Computed values

compound & symmetry & case & theory & remark & surface formation energy [J m-2] & measured \\
\hline
RuNiGe2 & Pmn21 & (010) surface, 11.2 Å film & DFT (PBEsol) & - & 2.53 & - \\
Ir(001) slab & - & film thickness 9.6 Å & PBE+rVV10L & doubtful: it includes the strain energy of another functional's geometry & 3.33 & - \\
ZrHfO4(010) slab & #7 & film thickness 10.0 Å & MACE-MPA-0 (machine-learned potential) & - & 1.50 & - \\
Zn4MgO5(100) slab & #82 & film thickness 14.4 Å & r2SCAN meta-GGA & doubtful: it includes the strain energy of another functional's geometry & 1.92 & - \\
VMoNi4 & C2/m & (110) surface, 4.9 Å film & DFT (PBE) & - & 2.83 & - \\
Al3GaP3As(11-20) slab & #160 & film thickness 3.9 Å & DFT-LDA & - & 0.82 & - \\
Mo2WTaSi8(010) slab & #35 & film thickness 11.8 Å & revPBE & doubtful: it includes the strain energy of another functional's geometry & 2.23 & - \\
TiHfO4(100) slab & #119 & film thickness 5.9 Å & PET-OMat-S (machine-learned potential) & - & 0.76 & - \\
alpha-cristobalite SiO2(001) slab & - & film thickness 8.8 Å & DFT-LDA & doubtful: it includes the strain energy of another functional's geometry & 2.14 & SiO2 (phase not stated): mean surface energy = 0.287 J/m² \\
wurtzite MgTe(11-20) slab & - & film thickness 9.2 Å & DFT (PBE) & - & 0.28 & - \\
PtSb2(10-10) slab & #164 & film thickness 10.4 Å & PET-OMAD-S (machine-learned potential) & - & 0.87 & - \\
GaIn2(010) slab & #69 & film thickness 11.9 Å & PW91 & doubtful: it includes the strain energy of another functional's geometry & 0.35 & - \\